{"compound": "triclinic Cu2GeTe3", "space_group": "P1", "system": "neutral point defect Te_Ge (site 3 of 4), 24-atom cell, from the pure elements", "method": "DFT (LDA)", "formation energy [eV]": 1.1}
{"compound": "trigonal CaAg2S2 (calcium silver sulfide)", "space_group": "P-3m1", "method": "PBEsol+SOC", "hole mass (harmonic mean over directions) [m_e]": 0.348}
{"compound": "ScInAlN3", "space_group": "P2/m", "system": "neutral N vacancy (next to 1 Al, 3 In and 2 Sc), 48-atom cell, from the pure elements", "method": "r2SCAN+D3(BJ)", "formation energy [eV]": 3.1}
{"compound": "tetragonal BaCuSeF", "space_group": "P4/nmm", "system": "(100) facet, 8.3 Å film", "method": "DFT (LDA)", "remark": "doubtful: it includes the strain energy of another functional's geometry", "surface energy [J/m2]": 0.5}
{"compound": "trigonal Sn3Pt2S10 (tin platinum sulfide)", "space_group": "P-3m1", "system": "neutral point defect Sn_i, 45-atom cell", "method": "r2SCAN+rVV10", "remark": "doubtful", "net spin moment of the cell [μB]": 0.229, "largest spin moment on one atom [μB]": 0.019}
{"compound": "monoclinic Cr-Ru compound CrRu2", "space_group": "C2/m", "system": "(100) facet, 13.9 Å film", "method": "r2SCAN+rVV10", "surface energy [J/m2]": 3.3}
{"compound": "Zr4CO", "space_group": "Pnc2", "method": "DFT-r2SCAN", "lattice constant a [Å]": 5.734, "lattice constant b [Å]": 5.284, "lattice constant c [Å]": 6.515}
{"compound": "orthorhombic Ga2B4AsSb5", "space_group": "Pmm2", "method": "DFT-r2SCAN", "remark": "doubtful: the gap is so narrow that the bands may be crossed or inverted", "calculated band gap [eV]": 0.1}
{"compound": "tetragonal AlO (aluminum oxide)", "space_group": "I4/mmm", "method": "DFT-HSE06", "calculated band gap [eV]": 3.7}
{"compound": "hexagonal SrHOCl", "space_group": "P63mc", "system": "(11-20) facet, 6.2 Å film", "method": "r2SCAN+D4", "remark": "doubtful: it includes the strain energy of another functional's geometry", "surface energy [J/m2]": 0.6}
{"compound": "tetragonal La-Ti-Ni compound LaTi7Ni4", "space_group": "I-4m2", "system": "middle pair", "method": "r2SCAN+SOC", "remark": "doubtful: it includes the strain energy of another functional's geometry", "interaction energy of the pair (negative for attraction) [eV]": -0.296}
{"compound": "tetragonal Mg-Zr compound Mg5Zr4", "space_group": "I4/mmm", "system": "(101) facet, 7.6 Å film", "method": "DFT-HSE06", "density of states within about 0.2 eV of the Fermi level [states/eV per atom]": 0.789}
{"compound": "spinel MgV2O4", "space_group": "Fd-3m", "system": "point defect Ca_V, 25% Ca", "method": "PBEsol+DMFT", "remark": "not the ground state", "largest lasting moment of a d shell in the paramagnet [μB]": 1.506, "largest instantaneous moment of a d shell [μB]": 1.919}
{"compound": "monoclinic CaAg2ZnF8 (calcium silver zinc fluoride)", "space_group": "C2/m", "method": "DFT-HSE06", "calculated band gap [eV]": 0.0}
{"compound": "Hf3Si2", "space_group": "P4/mbm", "system": "(101) surface, 8.0 Å film", "method": "GAM", "density of states within about 0.2 eV of the Fermi level [states/eV per atom]": 0.784}
{"compound": "orthorhombic V-Ru-Ir compound V2Ru5Ir", "space_group": "Amm2", "method": "OFR2", "density of states within about 0.4 eV of the Fermi level [states/eV per atom]": 1.128}